A (11-20)-oriented surface of hexagonal CoAgCu₂ (space group P-6m2) (7.8 Å film) was studied in DFT (r2SCAN), where its DOS near E_F (about ±0.2 eV) equals 0.460 states/eV per atom, its near-E_F spin polarization equals -29.88 % and its largest atomic spin magnetic moment equals 2.017 Bohr magnetons.
A (001)-oriented surface of B27 FeB (7.9 Å film) was studied in revPBE, where its DOS near E_F (about ±0.2 eV) equals 0.629 states/eV per atom, its near-E_F spin polarization equals -35.40 % and its largest atomic spin magnetic moment equals 1.963 Bohr magnetons.
Within DFT-PBEsol, a (101)-oriented surface of tetragonal CoNiSi₄ (space group P4/mmm) (9.3 Å film) is found to have a DOS near E_F (about ±0.2 eV) of 0.230 states/eV per atom.
A (100)-oriented surface of orthorhombic TiNiGe₂ (space group Pmn2₁) (7.7 Å film) was studied in DFT-PBE, where its DOS near E_F (about ±0.2 eV) equals 0.613 states/eV per atom.
The (110) surface of Ti (space group Fm-3m) (4.3 Å film) was studied in DFT-PBEsol, where its DOS near E_F (about ±0.2 eV) equals 1.494 states/eV per atom.
Within r²SCAN+rVV10, orthorhombic TiW₂ (space group Fmmm) is found to have a DOS near E_F (about ±0.2 eV) of 0.943 states/eV per atom and an avg. Fermi velocity v_F of 4.606 10⁵ m/s.
Within DFT-PBEsol, a (10-10)-oriented surface of trigonal AuCuIn₂ (space group P-3m1) (3.6 Å film) (remark: doubtful) is found to have a DOS near E_F (about ±0.2 eV) of 0.593 states/eV per atom.
A (110)-oriented surface of tetragonal Ta₂W₂TiC₅ (space group I4/mmm) (6.6 Å film) was studied in DFT-PBEsol, where its DOS near E_F (about ±0.2 eV) equals 0.549 states/eV per atom.
Pr (space group Fm-3m) was studied in DFT-PBEsol, where its DOS near E_F (about ±0.2 eV) equals 6.243 states/eV per atom, its avg. Fermi velocity v_F equals 1.440 10⁵ m/s, its near-E_F spin polarization equals 68.95 % and its largest atomic spin magnetic moment equals 1.611 Bohr magnetons. As measured, Pr (α-dcph, P63/mmc) has an ordered moment of 0.36 μB (for Pr).
Within RPBE, a (11-20)-oriented surface of trigonal PtNiSi (space group P3m1) (7.8 Å film) is found to have a DOS near E_F (about ±0.2 eV) of 0.567 states/eV per atom.
Within DFT-PBE, tetragonal PtSi₄ (space group P4/nbm) (remark: doubtful) is found to have a DOS near E_F (about ±0.2 eV) of 0.291 states/eV per atom.
The (100) surface of Au2InSn (space group Pmn21) (4.0 Å film) was studied in DFT-PBEsol (remark: doubtful), where its DOS near E_F (about ±0.2 eV) equals 0.362 states/eV per atom.